Computed values

Compound  Space group  System  Functional  Cleavage energy [J m-2]
CuC4N2H4Cl2  No. 12  isolated sheet, 2-layer slab  HSE06+D3  0.29
AuTlBr4  C2/m  sheet, 3 layers  rVV10  0.30